r2SCAN+rVV10 predicts that a surface O atom (bonded to 4 Mg, and to Al of the adsorbate; 0.3 Å above the adsorbate-free surface's top heavy atom) beside the adsorbed product of the step AlMe3 → AlMe2* + Me* on bare MgO (100) substrate (adsorbate coverage of 0.71 per nm²) (remark: the product may have lower forms) has a smallest bonded O–Mg distance of 2.20 Å, a distance from O to its farthest bonded Mg neighbor of 2.30 Å and a bond length between surface O and adsorbate Al of 1.92 Å. B3LYP-D4/C-PCM predicts that TS2 of Hf–N bond breaking by HF(aq), HfF3–NHHf(OH)3 model cluster of an oxidized Hf nitride surface (3 further explicit waters, etchant at 1 mol/L, a path on which the metal first binds the new group; at this point: Hf-N breaks) has a Hf(central)–N(leaving) bond length of 3.480 Å and a magnitude of the imaginary vibrational frequency of 54 cm⁻¹. DFT (r2SCAN) gives a Zn atom (neighbours O at 1.90, 1.95 and 2.04 Å; nearest metal Ga at 2.68 Å; 2.38 Å from the defect) at an O vacancy (charge +1; the missing O was bonded to 2 Ga and 1 Zn; nearest metals Ga at 1.6 Å, Ga at 2.0 Å, Zn at 2.4 Å, Zn at 3.1 Å and Zn at 3.2 Å) in a-GaZnO (Ga:Zn = 1:1) (remark: not checked against measurements; a learned potential made the glass; the isotropic part lacks core polarization; this form is never the stable one in HSE06) an a_iso(⁶⁷Zn) of 137 MHz, a ⁶⁷Zn hyperfine principal value (smallest in magnitude) of 123 MHz, a ⁶⁷Zn HFC tensor principal value of intermediate magnitude of 127 MHz and a largest-magnitude ⁶⁷Zn A-tensor principal component of 161 MHz. DD-PBE0 on HSE06 geometries gives a Pt-for-In substitution (Pt_{In}) in InP (charge +1, spin 1, about Cs symmetry, nucleus: Pt with 4 P at 2.32 to 2.36 Å, part of the defect and with the most spin) (remark: transition-metal guests' couplings missed their lab check; the ground state is unsure; much of the isotropic part may be the PAW potential's error; the orbital term is left out, and may be large) a ¹⁹⁵Pt isotropic hyperfine constant of -419 MHz.